First-principles data

According to rev-vdW-DF2, the reaction Ru(C6H6)(chd)* + O* → Ru(cyclo[CCHCHCHCHCH])(chd)* + OH* on Ru(10-11) (chd: 1,3-cyclohexadiene) has a d(C–H) at the transition state for the bond being cleaved of 1.53 Å, a hydrogen-oxygen distance in the activated complex (bond being formed) of 1.15 Å, a ν‡ (magnitude of the imaginary frequency, fixed slab) of 1054 1/cm, a transition-state net Bader charge of the adsorbate of -0.85 e and a zero-point energy contribution to the forward activation barrier of -0.16 eV.